First-principles data

Al3BC [P63/mmc]; r2SCAN; density: 2.85 g/cc; atomisation energy per atom: 5.11 eV/atom
V12ReOs3 [Pm-3m]; PBEsol; density: 10.87 g/cc; E_compound − E_competing phases: -1 meV/atom; density of states at the Fermi energy: 0.56 per eV per atom
K2Ca9Ni6Ru18P24 [Cmm2]; r2SCAN; density: 5.56 g/cc; E_compound − E_competing phases: 24 meV/atom; atomisation energy per atom: 5.03 eV/atom; density of states at the Fermi energy: 0.42 per eV per atom
Mo3NiPt2 [Cmmm]; r2SCAN; density: 14.09 g/cc; E_compound − E_competing phases: 67 meV/atom; atomisation energy per atom: 5.64 eV/atom; density of states at the Fermi energy: 0.76 per eV per atom
Ca2LaRu2O7 [Cmc21]; r²SCAN+rVV10; density: 5.91 g/cc; E_compound − E_competing phases: 38 meV/atom; atomisation energy per atom: 5.94 eV/atom; density of states at the Fermi energy: 0.12 per eV per atom
YCu2ScS4 [Pm]; r2SCAN; density: 4.22 g/cc; E_compound − E_competing phases: 17 meV/atom; atomisation energy per atom: 5.01 eV/atom
Y23AgAl8O48 [Pm]; r2SCAN; density: 4.99 g/cc; E_compound − E_competing phases: 43 meV/atom; atomisation energy per atom: 6.88 eV/atom
orthorhombic Cr2B; r2SCAN; density: 6.74 g/cc; E_compound − E_competing phases: 58 meV/atom; atomisation energy per atom: 4.61 eV/atom; density of states at the Fermi energy: 0.45 per eV per atom [expt.: density = 6.53 g/cm³ (orthorhombic, calculated from the unit cell)]
Sr8Bi3SbTe2 [Pm]; r²SCAN+rVV10; density: 5.01 g/cc; E_compound − E_competing phases: 126 meV/atom; atomisation energy per atom: 3.52 eV/atom
KNO3 [P4332]; r²SCAN+rVV10; density: 0.94 g/cc; atomisation energy per atom: 3.86 eV/atom [expt.: KNO3 (Pnma): cohesive energy = 1804.1 kJ/mol (298 K); KNO3 (orthorhombic, Pnma): density = 2.11 g/cm³ (298 K)]
Ru2TeS3 [P21]; r²SCAN+rVV10; density: 7.07 g/cc; atomisation energy per atom: 4.73 eV/atom
Mg9NiAg6 [Pm-3m]; r2SCAN; density: 5.36 g/cc; E_compound − E_competing phases: 21 meV/atom; atomisation energy per atom: 2.49 eV/atom; density of states at the Fermi energy: 0.33 per eV per atom
SbAsTe3 [C2/m]; r²SCAN+rVV10; density: 6.19 g/cc; E_compound − E_competing phases: -2 meV/atom; atomisation energy per atom: 2.74 eV/atom
Li4UO5 [I4/m]; r2SCAN; density: 5.78 g/cc; E_compound − E_competing phases: -21 meV/atom; atomisation energy per atom: 5.31 eV/atom
RbK2VSe3S [Pnma]; r²SCAN+rVV10; density: 3.34 g/cc; E_compound − E_competing phases: -12 meV/atom; atomisation energy per atom: 3.66 eV/atom
AgGaTeSe [I212121]; r²SCAN+rVV10; density: 5.86 g/cc; E_compound − E_competing phases: 15 meV/atom; atomisation energy per atom: 3.25 eV/atom